Calculated properties

formula & symmetry & theory & second-order elastic constant C$_{33}$ [GPa] & second-order elastic constant C$_{44}$ [GPa] \\
\hline
ScAl$_{3}$O$_{6}$ & R$\bar{3}$ & PBEsol & 306.1 & 80.57 \\